Relaxed structures from a DFT study of CHF3 adsorbed on bare AlN(10-10)

They can include metastable forms and reference structures, such as a clean host or a free molecule. Learned potentials proposed many of the starting structures, and made any amorphous part.

A slab (Al48CF3HN48), relaxed in r2SCAN+rVV10 with the first 48 atoms held:
101
Lattice="10.556 0 0 -4.6852 8.7729 0 0 0 26" pbc="T T F"
N 8.3 0.931 5.001
N 0.482 2.393 5
N 3.22 3.856 5
N 5.958 5.318 5
N -1.861 6.78 5
N 0.877 8.242 5
Al 1.306 0.851 5.201
Al 4.044 2.313 5.201
Al 6.782 3.775 5.202
Al -1.037 5.237 5.201
Al 1.701 6.699 5.201
Al 4.439 8.161 5.201
Al 6.656 0.716 5.763
N 3.024 0.928 5.84
Al -1.162 2.178 5.763
N 5.762 2.39 5.841
Al 1.576 3.64 5.763
N -2.057 3.853 5.841
Al 4.313 5.102 5.763
N 0.681 5.315 5.84
Al -3.505 6.564 5.763
N 3.419 6.777 5.84
Al -0.767 8.026 5.763
N -4.399 8.239 5.84
N 6.92 0.221 7.64
N -0.898 1.683 7.64
N 1.84 3.146 7.64
N 4.577 4.608 7.64
N -3.241 6.07 7.64
N -0.503 7.532 7.64
Al -0.009 0.019 7.68
Al 2.728 1.482 7.68
Al 5.466 2.944 7.681
Al -2.352 4.406 7.681
Al 0.386 5.868 7.68
Al 3.123 7.33 7.68
Al 5.277 0.003 8.512
N 1.644 0.218 8.535
Al 8.015 1.465 8.512
N 4.381 1.681 8.535
Al 0.197 2.927 8.512
N 7.119 3.143 8.536
Al 2.934 4.389 8.512
N -0.699 4.605 8.535
Al 5.673 5.851 8.512
N 2.038 6.067 8.535
Al -2.146 7.314 8.512
N 4.777 7.529 8.535
Al 1.372 0.733 10.346
N 8.287 0.946 10.32
Al 4.107 2.198 10.349
N 0.478 2.413 10.32
Al 6.838 3.661 10.34
N 3.215 3.878 10.327
Al -0.974 5.127 10.339
N 5.949 5.337 10.323
Al 1.761 6.582 10.349
N -1.873 6.798 10.323
Al 4.5 8.041 10.345
N 0.861 8.258 10.327
Al 6.633 0.749 11.175
N 3.014 0.954 11.219
Al -1.177 2.205 11.163
N 5.752 2.419 11.225
Al 1.56 3.678 11.175
N -2.066 3.87 11.198
Al 4.303 5.141 11.191
N 0.663 5.338 11.225
Al -3.525 6.602 11.188
N 3.403 6.799 11.218
Al -0.794 8.056 11.19
N -4.413 8.266 11.209
N 6.926 0.199 13.013
N -0.887 1.662 12.999
N 1.854 3.128 13.013
Al -2.333 4.37 13.035
N 4.601 4.595 13.037
N -3.229 6.047 13.008
N -0.506 7.505 13.037
Al 2.743 1.446 13.094
Al 5.487 2.917 13.105
Al 0.396 5.835 13.105
Al 3.145 7.298 13.094
Al -4.676 8.757 13.083
Al 7.957 1.577 13.639
Al 0.136 3.038 13.639
Al 5.208 0.119 13.653
Al 2.876 4.511 13.653
Al 5.624 5.974 13.719
Al -2.221 7.422 13.716
N 1.645 0.209 13.851
N 4.392 1.667 13.863
N 7.148 3.131 13.87
N -0.706 4.575 13.869
N 2.044 6.051 13.863
N 4.782 7.523 13.851
H 8.083 4.598 15.572
F 6.31 5.591 15.76
F -2.305 6.622 15.774
C 7.638 5.434 16.116
F 7.677 5.34 17.42

A slab (Al48CF3HN48), relaxed in r2SCAN+rVV10 with the first 48 atoms held:
101
Lattice="10.556 0 0 -4.6852 8.7729 0 0 0 26" pbc="T T F"
N 8.3 0.931 5.001
N 0.482 2.393 5
N 3.22 3.856 5
N 5.958 5.318 5
N -1.861 6.78 5
N 0.877 8.242 5
Al 1.306 0.851 5.201
Al 4.044 2.313 5.201
Al 6.782 3.775 5.202
Al -1.037 5.237 5.201
Al 1.701 6.699 5.201
Al 4.439 8.161 5.201
Al 6.656 0.716 5.763
N 3.024 0.928 5.84
Al -1.162 2.178 5.763
N 5.762 2.39 5.841
Al 1.576 3.64 5.763
N -2.057 3.853 5.841
Al 4.313 5.102 5.763
N 0.681 5.315 5.84
Al -3.505 6.564 5.763
N 3.419 6.777 5.84
Al -0.767 8.026 5.763
N -4.399 8.239 5.84
N 6.92 0.221 7.64
N -0.898 1.683 7.64
N 1.84 3.146 7.64
N 4.577 4.608 7.64
N -3.241 6.07 7.64
N -0.503 7.532 7.64
Al -0.009 0.019 7.68
Al 2.728 1.482 7.68
Al 5.466 2.944 7.681
Al -2.352 4.406 7.681
Al 0.386 5.868 7.68
Al 3.123 7.33 7.68
Al 5.277 0.003 8.512
N 1.644 0.218 8.535
Al 8.015 1.465 8.512
N 4.381 1.681 8.535
Al 0.197 2.927 8.512
N 7.119 3.143 8.536
Al 2.934 4.389 8.512
N -0.699 4.605 8.535
Al 5.673 5.851 8.512
N 2.038 6.067 8.535
Al -2.146 7.314 8.512
N 4.777 7.529 8.535
Al 1.367 0.73 10.346
N 8.284 0.948 10.327
Al 4.11 2.195 10.346
N 0.469 2.408 10.32
Al 6.845 3.66 10.35
N 3.215 3.875 10.32
Al -0.98 5.124 10.339
N 5.953 5.34 10.328
Al 1.764 6.589 10.339
N -1.869 6.8 10.322
Al 4.499 8.044 10.349
N 0.865 8.26 10.323
Al 6.629 0.746 11.19
N 3.01 0.955 11.21
Al 9.371 2.211 11.174
N 5.752 2.416 11.219
Al 1.561 3.667 11.163
N -2.066 3.881 11.226
Al 4.298 5.14 11.175
N 0.672 5.332 11.198
Al -3.515 6.604 11.191
N 3.4 6.8 11.225
Al -0.788 8.064 11.188
N 6.141 8.261 11.218
N 6.917 0.194 13.037
N 9.663 1.661 13.013
N 1.851 3.125 12.999
N 4.592 4.59 13.013
Al 0.405 5.832 13.034
N -3.217 6.057 13.038
N -0.491 7.509 13.008
Al 2.747 1.447 13.083
Al 5.481 2.908 13.095
Al -2.33 4.379 13.105
Al 3.134 7.298 13.105
Al -4.674 8.76 13.094
Al 0.139 3.038 13.639
Al 2.874 4.501 13.639
Al 5.202 0.111 13.716
Al 7.946 1.582 13.653
Al 5.614 5.974 13.653
Al -2.194 7.437 13.719
N 1.649 0.213 13.851
N 4.383 1.672 13.852
N 7.129 3.129 13.864
N -0.67 4.593 13.87
N 2.032 6.038 13.869
N 4.782 7.513 13.863
H 0.264 6.059 15.57
F -1.505 7.057 15.76
F 0.437 8.084 15.772
C -0.177 6.896 16.114
F -0.137 6.802 17.418
